DFT results

crystal & space group & case & functional & remark & result \\
\hline
Cr2Co3Ni3 & Pmmm, No. 47 & manganese replacing nickel (next to 6 Co, 4 Cr and 2 Ni), 1 in every 12 substituted & DFT-r2SCAN & doubtful: the cells may be in different spin or electronic states, so their differences needn't come from the stated change & substitution energy 0.66 eV \\
Li2O & Pnma & (010) surface, 4.6 Å film & DFT-HSE06 & - & E_vac − E_VBM 4.72 eV \\